DFT results

At the r²SCAN level, B substituting for C in rock-salt TaC [Fm-3m] (1 in 16) shows a DOS near EF (about ±0.4 eV) of 0.309 states/eV per atom.
At the TPSS level, orthorhombic ordered Ta0.5Nb1.5CN [Pmm2] shows a DOS near EF (about ±0.4 eV) of 0.541 states/eV per atom.
At the LDA level, trigonal GaB2AsSb2 [P3m1] shows a DOS near EF (about ±0.4 eV) of 0.171 states/eV per atom.
At the PBE level, the neutral point defect V_Cu in tetragonal ZrCuSiAs [P4/nmm] (supercell of 32 atoms) shows a DOS near EF (about ±0.4 eV) of 0.202 states/eV per atom.
According to TPSS, orthorhombic AgCuAl [Imm2] has a DOS near EF (about ±0.4 eV) of 0.226 states/eV per atom.
According to LDA, the neutral point defect V_Te in trigonal zirconium(IV) telluride [P-3m1] (27-atom supercell at -0.75% (0001) epitaxial strain) has a DOS near EF (about ±0.4 eV) of 0.440 states/eV per atom.
According to PBE, the point defect Pb_Al (site 2 of 3) in rhombohedral Ga2Al5 [R-3m] (5% Pb-doped) has a DOS near EF (about ±0.4 eV) of 0.396 states/eV per atom.
At the r²SCAN level, SnSi3 [P21/m] shows a DOS near EF (about ±0.4 eV) of 0.146 states/eV per atom.
At the PBEsol level, the point defect Hg_Ag (9-fold site) in hexagonal RbAg4In6 [P-6m2] (12.5% Hg-doped) shows a DOS near EF (about ±0.4 eV) of 0.338 states/eV per atom.
At the PBE level, the neutral point defect V_C in rhombohedral Ti2CO [R-3m] (supercell of 28 atoms) shows a DOS near EF (about ±0.4 eV) of 0.489 states/eV per atom.
At the rev-vdW-DF2 level, the neutral point defect Nb_i in hexagonal NbWTe4 [P-6m2] (supercell of 24 atoms) shows a DOS near EF (about ±0.4 eV) of 0.503 states/eV per atom.
According to LDA, tetragonal molybdenum diarsenide [I4/mmm] has a DOS near EF (about ±0.4 eV) of 0.632 states/eV per atom.
At the r²SCAN level, the neutral point defect Ti_i in monoclinic Ti3PtSi4 [Pm] (supercell of 32 atoms) shows a DOS near EF (about ±0.4 eV) of 0.492 states/eV per atom.
According to r²SCAN, the point defect In_Cu in tetragonal Sn3CuO4 [P4mm] (1 out of 4) has a DOS near EF (about ±0.4 eV) of 0.173 states/eV per atom.
According to PBE, the neutral point defect Pt_i in trigonal PtCuAl3 [P-3m1] (supercell of 30 atoms) has a DOS near EF (about ±0.4 eV) of 0.213 states/eV per atom.
At the r2SCAN+SOC level, Se substituting for P in Ga2NP [P3m1] (1 in 9) (remark: doubtful) shows a DOS near EF (about ±0.4 eV) of 0.066 states/eV per atom.